DFT results

At the HSE06-D3(BJ)//r2SCAN+rVV10 with a ωB97M-V cluster correction level, the reaction O-H* + ZnEt2 → O-ZnEt* + C2H6 (first ligand exchange) on α-cristobalite SiO2(101) bearing 2.4 OSiMe3 groups and 2.4 OH groups per nm² (1.63 nm² cell) (remark: r2SCAN+rVV10 missed its lab check on barriers) shows an Ea (from the adsorbed state) of 1.02 eV, a TS energy relative to isolated reactants of 0.29 eV, a reverse activation barrier Ea,r with respect to the adsorbed products of 1.95 eV and an overall barrier Eb (biggest climb from any state to a downstream state, up to and including desorption) of 1.02 eV.